DFT results

compound, space group, case, method, remark, result
"Ca and V co-doped wurtzite AlN (33.3% and 16.7% of cation sites, respectively)", -, "fully relaxed, single Al24Ca16V8N48 SQS, single domain", HSE06 hybrid DFT, the same calculation in r2SCAN+rVV10 missed its lab check, "piezoelectric strain constant d33 10.5 pm/V; piezoelectric strain constant d31 -6.0 pm/V; piezoelectric strain constant d15 -5.9 pm/V; thin-film piezoelectric coefficient d33,f along c, substrate-clamped 5.64 pm/V"
the gas-phase ion-pair formation e⁻ + SiMe(NH2) → SiMe⁺ + NH2⁻ + e⁻, -, -, PBE0-D3(BJ)//ωB97X-D3(BJ), not checked against measurements, 0 K thermochemical limit for the reaction 10.94 eV
HfZrO4, P-1, "Ga on Zr's site, an ordered alloy", r2SCAN meta-GGA, -, "nearest-neighbour distance d_NN of Ga (neighbour: O), charge +1 1.94 Å; Δr(Ga) from the lattice site, q = +1 0.18 Å; nearest-neighbour distance d_NN of Ga (neighbour: O), charge 0 1.92 Å; Δr(Ga) from the lattice site, q = 0 0.30 Å; nearest-neighbour distance d_NN of Ga (neighbour: O), charge -1 1.94 Å; Δr(Ga) from the lattice site, q = -1 0.17 Å"
Cu self-diffusion along the coincidence interface of Cu(111) with Mo(110), -, "10:8 surface unit cells, twist angle 5.3°, in-plane strain in Mo of 0.3% and -1.7%", RPBE, the same calculation in r2SCAN missed its lab check; an idealized interface, copper vacancy formation energy 0.91 eV; E_f(Cu_i) 1.96 eV
HfO2/Si(001), -, O atom (bonded to 4 Hf at 2.07 to 2.42 Å; 4.0 Å from the defect's centre; 2.9 Å into the amorphous HfO2 from the interface) at a Si dangling bond (backed by three Si) with Sb in place of the Si (charge 0; 0.3 Å into the Si from the interface) in a stack, r2SCAN ΔSCF on HSE06 geometries, atoms' shifts narrowly missed their lab check; one small model of the interface, O 1s chemical shift from the average binding energy in the bulk-like region of the amorphous HfO2 in the absence of the defect -0.09 eV
BaPtSi3, I4mm, at the r2SCAN equilibrium geometry, LAK + Boltzmann transport with a constant mean free path, not checked against measurements, "three-axis average of the transverse orbital MR at a field-mean free path product of 100 T nm 1.2 %; three-axis average of the transverse orbital MR at a field-mean free path product of 1000 T nm 34 %; orbital contribution to the longitudinal magnetoresistance at Bλ = 100 T nm, averaged over x, y and z 0.57 %; orbital contribution to the longitudinal magnetoresistance at Bλ = 1000 T nm, averaged over x, y and z 14 %"
gas-phase dissociative electron attachment e⁻ + ZnMe(NMe2) → Zn(NMe2) + CH3⁻, -, -, r2SCAN-D4//ωB97X-D3(BJ), not checked against measurements, 0 K thermochemical limit for the reaction 3.14 eV
alpha-aluminium oxide, -, "F_O defect, charge 0, spin 1/2, about C2 symmetry, nucleus: Al with 5 O at 1.82 to 2.02 Å, with the most spin, mean of 2 alike", HSE06 hybrid DFT, this charge is never the stable one; the isotropic part lacks core polarization, isotropic hyperfine parameter a for ²⁷Al 591 MHz; ²⁷Al dipolar hyperfine coupling b (A_∥ = a_iso + 2b) 22.8 MHz
elemental silver, Fm-3m, Pt substituting for Ag at an intrinsic stacking fault (ISF) on (111), r2SCAN (VASP), -, ΔV_rel at a site remote from the fault plane -2.8 Å³
a-SiO2 functionalized with OH at 4.1 groups/nm², -, "surface O atom (bonded to H and Si, and to Mg of the adsorbate; 0.2 Å below the adsorbate-free surface's top heavy atom) beside the adsorbed product of the step O-H* + O-Mg(C5H5)* → (O)2Mg* + CpH (earlier: MgCp2 binds at O-H and loses Cp as CpH), adsorbate coverage of 0.69 per nm²", HSE06 ΔSCF on r2SCAN+rVV10 geometries, "its lab check passed, but had no case like this; one small patch, and a learned potential made the glass; the surface is metastable, as it has a lower form; the product may have lower forms", oxygen 1s ionisation energy referred to the adsorbate-free surface's vacuum level after calibration against a single measured line 539.92 eV; O 1s core-level shift with respect to the substrate line 1.75 eV
gas-phase dissociation MoCl(NCMe) → Mo(NCMe) + Cl, -, NCMe: acetonitrile, r2SCAN-D4//ωB97X-D3(BJ), not checked against measurements; a ground state's spin is unsure, bond dissociation energy D_0 4.51 eV
HfO2 in the polar orthorhombic Pca2_1 phase, -, "(011)-oriented film, -2% biaxial strain", DFT-LDA, not checked against measurements, "mean static relative permittivity at constant strain 20.2; out-of-plane static relative permittivity of the film, strain-clamped 21.8; ⟨ε_∞⟩ 5.17; ε_a at fixed strain (static, long axis) 17.8; static dielectric constant along b at fixed strain 22.7; ε_cc(0) at fixed strain, c being the polar axis 20.2"
Si dangling bond (backed by two Si and one O) with added F near the interface of HfO2/SiO2 on Si(001), -, "d = 0.6 Å into Si, interface 1: upper Si(001)/SiO2", HSE06 hybrid DFT, one site in one model, "total spin moment in charge state 0 0.00 μ_B; d(F–Si), shortest bond of the F atom, q = 0 1.602 Å; intrinsic atomic orbital (IAO) partial charge of F in charge state 0 -0.54 e"
gas-phase reaction WOCl4(C2H4) → WOCl4 + C2H4, -, -, CCSD(T)//PBE0-D3(BJ), a ligand is only loosely held, reaction enthalpy for bond cleavage at 298 K 24.6 kJ mol⁻¹
bare Ru(0001) surface, -, "reaction Ta(NtBu)(NMe2)3 → C10H26N4Ta* + H* (by C-H scission; Ta(NtBu)(NMe2)3 = (tert-butylimido)tris(dimethylamido)tantalum) at a full inhibitor layer of (dimethylamino)trimethylsilane (bound by SiMe3(NMe2) → SiC5H14N* + ½ H2; 1.9 per nm²), supercell area of 1.57 nm²", rev-vdW-DF2//r2SCAN+rVV10, "not checked against measurements; an unconfirmed saddle; the inhibitors move aside, over an unknown barrier", "energy of the transition state with respect to the separated reactants 0.92 eV; ΔE‡ (from the adsorbed state) 1.09 eV; E_TS(inhibited) − E_TS(uninhibited), each at its best site 3.70 eV"
"RhAl film grown by thermal ALD from successive Rh(CH2CHCH2)3, AlCl3 and H2 exposures, in that order, on Al/Rh-terminated RhAl(110)", -, "doses: 10 Pa for 2 s then 100 Pa for 10 s then 100 Pa for 10 s, with 5 s purges", a mean-field microkinetic model on RPBE//rev-vdW-DF2 (worse than guessing on published processes), "this model missed its lab check; the model has no sink for the precursor's carbon, so any that stays limits growth; no growth of RhAl; that may be false, as this functional puts deposition too far uphill", net Al growth per cycle at 100 °C 0.00 atoms/nm²; net Rh growth per cycle at 100 °C 0.00 atoms/nm²; net Al growth per cycle at 200 °C 0.00 atoms/nm²; net Rh growth per cycle at 200 °C 0.00 atoms/nm²; net Al growth per cycle at 300 °C 0.00 atoms/nm²; net Rh growth per cycle at 300 °C 0.00 atoms/nm²